Ba2LaBiO6 in C2/m, monoclinic by HSE06, of the electrons alone, at long wavelengths → optical birefringence 0.020, optical index n 2.030
K3OCl in Pnma by r²SCAN, of the electrons alone, at long wavelengths → optical birefringence 0.003, optical index n 1.606
Mg7H12F2 in C2/m, monoclinic by HSE06, of the electrons alone, at long wavelengths → optical birefringence 0.050, optical index n 1.790
RbAu3Te2 in P-3m1, trigonal by r²SCAN, of the electrons alone → optical birefringence 0.155, optical index n 2.655